Compound; Space group; Theory; Calculated E_gap [eV]
monoclinic NaNb2PS10; C2/c; DFT-HSE06; 2.53
Y2MgGa3; Fmmm; DFT-r2SCAN; 0.00
C8H16N2O8S2; P-1; r2SCAN+rVV10; 3.65
NaRuF6; R-3; DFT-HSE06; 3.80
rhombohedral ordered Mg0.2Cd0.8Se; R3m; DFT-HSE06; 1.77
orthorhombic Mo-Ni-Pd compound MoNi2Pd; Pmmm; DFT-r2SCAN; 0.00
orthorhombic RbMnP3O9; Pnma; DFT-HSE06; 5.41
monoclinic manganese indium iodide MnIn2I4; P21/m; r2SCAN+U+rVV10; 2.41